Compound & Case & Method & Remark & Mean tilt of the tails from the surface normal [degrees] \\
\hline
bare SnO$_{2}$(110) in the rutile structure & ordered monolayer of the amine C18H39N (R-NH2 → RNH2*, R = octadecyl), 2-molecule cell, 4.66 molecules/nm² & rev-vdW-DF2 & this kind of calculation missed its lab check; sensitive to the slab's thickness; such tilts were far too large; not every molecule is bonded to the surface & 39.5 \\
unmodified rhenium (0001) & ordered monolayer of the phosphonic acid C6H7O3P (R-PO(OH)2 → RPO3H* + ½ H2, R = phenyl), 2-molecule cell, 4.36 molecules/nm² & rev-vdW-DF2 & this kind of calculation missed its lab check; such tilts were far too large & 3.5 \\
unfunctionalized TiN(100) & ordered monolayer of the sulfonic acid C10H5F17O3S (R-SO3H → RSO3* + ½ H2, R = 1H,1H,2H,2H-perfluorodecyl), 2-molecule cell, 3.2 molecules/nm² & rev-vdW-DF2 & this kind of calculation missed its lab check; such tilts were far too large & 37 \\
unfunctionalized ZrN(100) & ordered monolayer of the carboxylic acid C5H10O2 (R-COOH → RCOO* + ½ H2, R = butyl), 2-molecule cell, 3.82 molecules/nm² & rev-vdW-DF2 & this kind of calculation missed its lab check; such tilts were far too large & 58 \\
clean h-La$_{2}$O$_{3}$(0001) surface & ordered monolayer of the thiol C4H10S (R-SH → RS* + H*, R = butyl, H* on a surface anion), 2-molecule cell, 2.99 molecules/nm² & rev-vdW-DF2 & this kind of calculation missed its lab check; such tilts were far too large; includes a rearrangement of the surface & 80 \\
unfunctionalized AlN(10$\bar{1}$0) & ordered monolayer of the thiol C6HF5S (R-SH → RS* + H*, R = pentafluorophenyl, H* on a surface anion), 2-molecule cell, 4.32 molecules/nm² & rev-vdW-DF2 & this kind of calculation missed its lab check; such tilts were far too large & 18.5 \\
bare θ-TaN(0001), ending in Ta & ordered monolayer of the thiol C12H26S (R-SH → RS* + ½ H2, R = dodecyl), 2-molecule cell, 3.84 molecules/nm² & rev-vdW-DF2 & this kind of calculation missed its lab check; such tilts were far too large & 48 \\
bare CoSi2(111), ending in a Si-Co-Si trilayer & ordered monolayer of the carboxylic acid C9H18O2 (R-COOH → RCOO* + ½ H2, R = octyl), 2-molecule cell, 3.28 molecules/nm² & rev-vdW-DF2 & this kind of calculation missed its lab check; such tilts were far too large & 55 \\
unmodified tantalum (110) & ordered monolayer of the amine C12H27N (R-NH2 → RNH2*, R = dodecyl), 2-molecule cell, 5.21 molecules/nm² & rev-vdW-DF2 & this kind of calculation missed its lab check; such tilts were far too large & 24 \\
bare TiO$_{2}$(110) in the rutile structure & ordered monolayer of the carboxylic acid C12H24O2 (R-COOH → RCOO* + H*, R = undecyl, H* on a surface anion), 2-molecule cell, 3.49 molecules/nm² & rev-vdW-DF2 & this kind of calculation missed its lab check; sensitive to the slab's thickness; such tilts were far too large & 50 \\
unmodified gold (111) & ordered monolayer of the phosphonic acid C12H11O3P (R-PO(OH)2 → RPO3H* + ½ H2, R = biphenyl-4-yl), 2-molecule cell, 4.58 molecules/nm² & rev-vdW-DF2 & this kind of calculation missed its lab check; such tilts were far too large; without the herringbone reconstruction & 1 \\
unmodified platinum (111) & ordered monolayer of the alcohol C18H38O (R-OH → RO* + ½ H2, R = octadecyl), 2-molecule cell, 4.28 molecules/nm² & rev-vdW-DF2 & this kind of calculation missed its lab check; such tilts were far too large & 41 \\
bare monoclinic HfO2(001) & ordered monolayer of the carboxylic acid C8H8O2 (R-COOH → RCOO* + H*, R = benzyl, H* on a surface anion), 3.79 molecules per nm², 2 per cell & rev-vdW-DF2 & this kind of calculation missed its lab check; such tilts were far too large; includes a rearrangement of the surface & 48 \\